AgAu3Al4S2Te6 (space group P1)
functional: PET-OMAD-S+D3(BJ) (machine-learned potential)
compression modulus: 41 GPa

BeCdZnTe3 (space group P3m1), (11-20) surface, 8.5 Å film
functional: HSE06
calculated minimum direct band gap: 2.700 eV